Computed values

[DFT-r2SCAN] BN (space group F-43m), Mg on B's site next to a vacancy of N, charge -2 (remark: such values missed their lab check, which had only other elements; the ground state's spin is unsure): ΔEB(B 1s) w.r.t. perfect bulk (initial-state approx., 1 atom, 1.5 Å from defect center) = -1.92 eV, initial-state B 1s core-level binding-energy shift relative to the perfect crystal, averaged over 2 atoms 1.9 Å from the defect center = -2.02 eV, initial-state B 1s core-level binding energy shift relative to the pristine crystal, averaged over 2 atoms at 2.7 Å from the defect center (lower value of 2 inequivalent site types at that distance) = -1.79 eV, mean B 1s BE shift vs. defect-free bulk in the initial-state approximation (2 atoms 2.7 Å from the defect centre, higher-valued of 2 groups at this distance) = -1.25 eV